Simulation summary

compound  space group  method  result
IrPtS5Sn  P-1, No. 2  r2SCAN+rVV10  net moment 0.00 μB per atom
Ca2SiO4  P-3m1  DD-RSH-CAM  calculated band gap 7.82 eV